r2SCAN predicts that Cu4In2Sn(110) (Cmcm) has a specific surface energy of 0.86 J/m2. r²SCAN+rVV10 gives Ag2HgBr4(221) (Cmmm) a specific surface energy of 0.30 J/m2. r2SCAN predicts that rhombohedral LaGaO3(02-21) (R-3c) has a specific surface energy of 1.33 J/m2. r2SCAN gives MgRhIn(100) (P4_2/mmc) a specific surface energy of 1.14 J/m2. r2SCAN gives Ca3As2O6(010) (P-1) a specific surface energy of 0.38 J/m2. r²SCAN+rVV10 predicts that GaSbTe(001) (Pnma) has a specific surface energy of 0.16 J/m2. r2SCAN gives Li2Zn2Mo2O9(10-11) (P-3c1) (remark: perhaps lowered by a distortion) a specific surface energy of 0.61 J/m2. r2SCAN gives Sc3WN(100) (Pm-3m) a specific surface energy of 1.36 J/m2. r2SCAN gives the (010) surface of NaCuSiS3 (Cc) a specific surface energy of 0.36 J/m2. r²SCAN+rVV10 gives the (001) surface of InAl5Sb6 (Cm) (remark: may be polar) a specific surface energy of 0.75 J/m2. r2SCAN gives Ni4SiB(10-1) (P2_1/m) (NM calculation) a specific surface energy of 2.19 J/m2. r2SCAN gives ordered In0.5Al0.5F3(01-12) (R-3) a specific surface energy of 0.89 J/m2. r2SCAN predicts that GaGeSi3As(104) (P2_12_12_1) has a specific surface energy of 1.10 J/m2. r²SCAN+U predicts that ScCr(BO3)2(01-12) (R-3) has a specific surface energy of 1.29 J/m2. r²SCAN+rVV10 gives Bi2As(031) (Imma) a specific surface energy of 0.32 J/m2. r2SCAN gives Ni9Pt(114) (I4/mmm) a specific surface energy of 1.82 J/m2.